DFT results

| Crystal | Case | Method | Remark | Initial-state O 1s binding-energy shift (relative to its element's mean in the defect-free film) [eV] | Initial-state O 1s binding-energy shift (relative to the same atom without the defect) [eV] |
|---|---|---|---|---|---|
| amorphous InZnO_x (In/Zn = 2/1) | O atom (bonded to 3 In; 3.89 Å from the defect) at an O vacancy holding one H (charge +1; as H on metal; the missing O was bonded to 3 In; nearest metals In at 2.0 Å, In at 2.3 Å, In at 3.4 Å, In at 3.6 Å and In at 3.8 Å) | r2SCAN | not checked against measurements; a learned potential made the glass; without the cell's charged background, about 0.2 eV higher per unit of positive charge; with the core hole its sign may differ | -0.23 | -0.06 |
| amorphous Ga-Zn oxide (Ga:Zn = 5:1) | O atom (neighbours Ga at 1.80 Å (which has 3 O), Ga at 1.93 Å (4 O), Ga at 1.99 Å (5 O); 2.01 Å from the defect) at an O vacancy holding one H (charge +1; as H on metal; the missing O was bonded to 3 Ga and 1 Zn; nearest metals Ga at 1.7 Å, Ga at 2.1 Å, Ga at 2.3 Å, Zn at 2.8 Å and Ga at 3.5 Å) | r2SCAN | not checked against measurements; a learned potential made the glass; without the cell's charged background, about 0.2 eV higher per unit of positive charge; with the core hole its sign may differ | 0.77 | 1.03 |
| melt-quenched amorphous InGaZnO4 (quench rate 270 K/ps) | O atom (bonded to 1 In, 1 Ga and 1 Zn; 3.08 Å from the defect) at interstitial H (charge +1; as a hydroxyl; nearest metals Zn at 2.3 Å, Zn at 2.5 Å, Ga at 2.7 Å, Ga at 3.0 Å and In at 3.0 Å) | r2SCAN | not checked against measurements; a learned potential made the glass; without the cell's charged background, about 0.2 eV higher per unit of positive charge; with the core hole its sign may differ | -0.26 | -0.02 |
| amorphous InGaO_x (In/Ga = 1/2) | O atom (bonded to 3 Ga; 2.83 Å from the defect) at an O vacancy holding one H (charge +1; as H on metal; the missing O was bonded to 2 In and 2 Ga; nearest metals Ga at 1.9 Å, In at 2.1 Å, In at 2.3 Å, Ga at 2.5 Å and Ga at 3.7 Å) | r2SCAN | not checked against measurements; a learned potential made the glass; the structure isn't a minimum in HSE06; without the cell's charged background, about 0.2 eV higher per unit of positive charge; with the core hole its sign may differ | 0.18 | -0.04 |